Simulation summary

PBEsol predicts that the PdPtFe2 (110) surface in Pmmm (6.5 Å thin film) has a mean distance to the nearest neighbour of 2.595 Å, a distance between the film's outermost nuclei of 4.360 Å and a shortest distance between two atoms of 2.580 Å.
r²SCAN+rVV10+SOC gives the Al2GaRu2Pt (100) surface in Cmmm (8.5 Å thin film) a work function of 4.91 eV.